| Crystal | System | Theory | Remark | Average bond length for the stretching mode [Å] |
|---|---|---|---|---|
| α-cristobalite SiO2(101) with 4.9 single silanols per nm² | band of the antisymmetric N-C stretch of CH3 bonded to N (2 modes per cell) at the reacting site after the step Hf-O-H* + Hf(NMe2)4 → Hf-O-Hf(NMe2)3* + HNMe2 (earlier: HfCl4 binds at O-H and loses Cl as HCl, then H2O replaces the grafted group's Cl with OH, releasing HCl (three times)), 1.6 nm² cell | rev-vdW-DF2 | the product may have lower forms | 1.454 |